Simulation summary

Zn₅Ga₉Ge₅BN₂₀ in I4̄ by r2SCAN meta-GGA -> modulus of elasticity in shear 113 GPa, modulus of elasticity 285 GPa
lutetium zinc hafnium nitride LuZnHfN₃ in R3m by HSE06 hybrid DFT -> calculated electronic band gap 2.4 eV
molybdenum ruthenium boride MoRu₃B₈ in Pmm2 by r2SCAN meta-GGA -> modulus of elasticity in shear 228 GPa, modulus of elasticity 548 GPa
NaCl-type SnTe by r²SCAN+rVV10 -> net magnetic moment μ 0.0 μ_B/atom
hexagonal BaAl₂O₄ in P6₃, temperature: 600 by Boltzmann equation in PET-MAD, on a structure that the potential relaxed and DFT didn't -> phonon ⟨Γ/ω⟩ at 600 K (MLIP, BTE) 13.10 %
indium selenide In₄Se₅ in P3̄m1 by r2SCAN meta-GGA -> atomic volume 26 A^3/atom
zirconium beryllium boride Zr₃BeB₅ in Amm2 by r2SCAN meta-GGA -> mass density 5.79 g cm⁻³, energy above the convex hull of competing phases 14 meV/atom, energy of cohesion 6.69 eV atom⁻¹, Fermi-level density of states 0.19 per eV per atom
Ba4Al4SnSi3 in P-6m2 by r²SCAN+rVV10 -> atomic volume 29 A^3/atom
iron vanadium fluoride Fe₂VF₆ in P4₂/mnm, temperature: 300, grain: 50, mass of: V, mass: 112.4 by Boltzmann equation in r²SCAN+U, with V's mass set to 112.4 (remark: without scattering by spins) -> Tr(κph)/3 at T = 300 K from the phonon Boltzmann equation at the r2SCAN+U level, with one atomic species assigned a different mass 7.54 W m-1 K-1, phonon thermal conductivity κph in the best heat-conducting direction at 300 K with the mass of one atomic species altered (Boltzmann transport, r2SCAN with a Hubbard U correction) 8.72 W m-1 K-1, lattice thermal conductivity along the least conductive direction at 300 K (BTE, r2SCAN+U, atomic mass of one element modified) 6.95 W m-1 K-1, lattice thermal conductivity anisotropy ratio κ_max/κ_min at 300 K (BTE, r2SCAN+U, one element's mass changed) 1.25, directionally averaged lattice thermal conductivity of the isotopically pure crystal at 300 K from the Boltzmann transport equation using r²SCAN+U, with an altered atomic mass for one element 7.56 W m-1 K-1, κL along a at 300 K (r2SCAN+U BTE, one element's mass changed) 6.95 W m-1 K-1
BiGe₂O₆ in P3̄1m, without spin polarization by r²SCAN+rVV10 -> E_form -1.6 eV atom⁻¹
BiSF in P4/nmm by DFT (PBEsol) -> mass density 8.18 g cm⁻³, energy above the convex hull of competing phases 9 meV/atom
hafnium niobium carbide HfNb₃C₄ in P3̄m1 by DFT (PBEsol) -> mass density 9.31 g cm⁻³, energy above the convex hull of competing phases 35 meV/atom, Fermi-level density of states 0.46 per eV per atom
hafnium oxide HfO₂ in C2/m by r2SCAN meta-GGA (remark: without LO-TO splitting) -> highest Γ-point phonon frequency 794 cm⁻¹; vs experimental value: HfO2 (monoclinic, P21/c): highest zone-centre phonon 774 cm⁻¹ (highest Raman-active mode, Raman spectroscopy)
Ta₂Nb₂C₃S₂ in R3̄m by r²SCAN+D4 -> atomic volume 14 A^3/atom
K3GaI6 in Cmc21 by HSE06 hybrid DFT -> calculated electronic band gap 2.9 eV
TiV₃Ge₂Si₆ in C222, spin-orbit: if heavy by r2SCAN meta-GGA -> ω_log 28.2 meV, λ⟨ω²⟩ (r2SCAN, with any SOC correction) 283 meV²
BaSn₂(OH)₆ in R3̄ by HSE06 hybrid DFT -> valence band complexity factor Nv*K* from HSE06 1.0, minimum effective mass of holes over all directions at the HSE06 level 0.93 m_e, HSE06 hole effective mass along the heaviest direction 1.50 m_e, minimum vertical separation between the two highest valence bands near the VBM (HSE06) 1.99 eV, assured valence-band Fermi surface complexity factor Nv*K* from HSE06 1.0, assured valence-band density of states effective mass at the HSE06 level 1.03 m_e
Y₄Ni₃Zn intermetallic in Pmm2 by r²SCAN with the coupling to phonons -> Sommerfeld coefficient γ (r2SCAN, SOC-corrected where applicable) 19.11 mJ/(mol K²)
osmium tungsten rhenium oxide OsWRe₂O₁₂ in R3̄m by r2SCAN meta-GGA -> mass density 7.36 g cm⁻³, energy above the convex hull of competing phases -1 meV/atom, energy of cohesion 5.77 eV atom⁻¹, Fermi-level density of states 0.16 per eV per atom
NaMg₂Si₄As₇ in P2₁ by DFT-LDA -> mass density 3.68 g cm⁻³
calcium palladium phosphide Ca₃PdP₂ in Pnma by r2SCAN meta-GGA -> atomic volume 23 A^3/atom
Zn2AlAsSe2 in Cmc21 by DD-RSH-CAM with spin-orbit coupling -> calculated electronic band gap 3.0 eV
Mn₄B₆O₁₃ in I4̄3m, temperature: 300 by Boltzmann equation in r²SCAN+U (remark: without scattering by spins) -> average lattice thermal conductivity at 300 K (r2SCAN+U) 17.4 W m-1 K-1, lowest directional κL at 300 K (r2SCAN+U, phonon BTE) 17.37 W m-1 K-1, ratio of maximum to minimum directional lattice thermal conductivity at 300 K from the Boltzmann transport equation with r2SCAN+U 1.00
ZrNbCN in Pnma by r2SCAN meta-GGA -> E_form -1.3 eV atom⁻¹
shandite-type Pd₃Pb₂S₂ by r2SCAN meta-GGA -> calculated electronic band gap 0.0 eV
neptunium tungsten oxide NpWO₆ in P4/nmm by r²SCAN+U, with HSE06's ε∞ -> maximum zone-center phonon frequency with LO-TO splitting 1011 cm⁻¹, maximum refractive index n over all polarization directions 1.63
zinc indium phosphide Zn₁₅In₂P₁₂ in F222 by DD-r²SCANH with spin-orbit coupling -> calculated electronic band gap 0.9 eV
yttrium titanium ruthenium oxide YTiRuO₆ in Pmn2₁ by HSE06 hybrid DFT -> calculated Eg (direct) 1.71 eV, bandgap calculated with spin–orbit coupling (SOC) 1.63 eV
K2Sn2O3 in I213, wavelength: 580, thickness: 600, diameter: 10, bias: 0.5, gap: G0W0, bands: semilocal by a photodiode's simulation (drift-diffusion, with G0W0's gap and AMSET on r²SCAN's bands) (remark: for evenly absorbed light, since the calculation absorbs none) -> bandwidth (BW) as a photodiode 14.15 GHz, saturation photocurrent density 3214.5 A/cm²
strontium copper oxide Sr₄Cu₂O₇ in P2₁/c by AMSET without the carriers' screening of phonons (r²SCAN's bands fitted to HSE06's, with spin-orbit coupling) -> μn at 900 K from AMSET 0.0 cm² V⁻¹ s⁻¹, maximum n-type power factor at 900 K (AMSET) 0.6 μW/(cm K²), AMSET-predicted Seebeck coefficient α at 900 K for 10¹⁹ cm⁻³ electron doping -552 μV/K, peak n-type ZT at 900 K with an assumed lattice thermal conductivity 0.05, μe (AMSET, 900 K, second-best axis) 0.0 cm² V⁻¹ s⁻¹, polar optical phonon scattering rate of electrons in the pure crystal at 900 K 860.9 per ps
Al₂Ti₂SnSi₂O₁₃ in P312, temperature: 300 by Boltzmann equation in r²SCAN -> κl,avg at T = 300 K (r²SCAN) 14.4 W m-1 K-1, lattice contribution to the thermal conductivity along the least conducting axis at 300 K, calculated by solving the BTE with the r²SCAN functional 10.84 W m-1 K-1, ratio of largest to smallest principal lattice thermal conductivity at 300 K from the phonon Boltzmann equation at the r²SCAN level 1.50, average phonon linewidth-to-frequency ratio at 300 K from the Boltzmann transport equation with r2SCAN 1.10 %, fraction of the phonon thermal conductivity carried by interband tunneling at 300 K (r2SCAN BTE) 3.00 %
MgTe in P-6m2 by r²SCAN's bands fitted to HSE06's (with spin-orbit coupling) -> band gap Eg used in the calculation (HSE06 including spin–orbit interaction, overlap counted as negative) -0.46 eV